Calculations on cubic BaPbUCoO6 (F-43m, no. 216) with hybrid DFT (HSE06) (remark: doubtful) yield a calculated E_gap of 0.0 eV.

Calculations on tetragonal Y5RuAg4 intermetallic (P4/mmm, no. 123) with hybrid DFT (HSE06) (remark: doubtful: it includes the strain energy of another functional's geometry) yield an E_form of -0.4 eV per atom.